{"formula": "monoclinic Nb-W-Mo compound NbW5Mo2", "sg": "C2/m, no. 12", "xc": "r2SCAN+SOC", "electronic DOS in a window of about ±0.4 eV centered on the Fermi energy [states/eV per atom]": 0.421}
{"formula": "tetragonal dihafnium silicide", "sg": "I4/mcm, no. 140", "case": "Ag atom occupying a Hf lattice site, 1 in 16", "xc": "r²SCAN", "electronic DOS in a window of about ±0.4 eV centered on the Fermi energy [states/eV per atom]": 0.527}